DFT results

Task: estimate the HISS result for a Re$_\text{Hf}$ center in baddeleyite-type hafnium oxide (N↑ − N↓ equivalent to 0 μB at q = +3 and 1 μB at q = +2) (remark: such values missed their lab check).
Answer: Franck–Condon energy E$_{FC}$ in final charge state +3, from the ground-state geometry of initial charge state +2 0.95 eV, Huang–Rhys factor on the q = +3 potential energy surface, starting from the q = +2 structure 21, effective vibrational energy ħΩ of the charge +3 state along the +3/+2 configuration coordinate 38 meV, Franck–Condon energy E$_{FC}$ in final charge state +2, from the ground-state geometry of initial charge state +3 1.03 eV, Huang–Rhys factor on the q = +2 potential energy surface, starting from the q = +3 structure 23 and effective vibrational energy ħΩ of the charge +2 state along the +3/+2 configuration coordinate 38 meV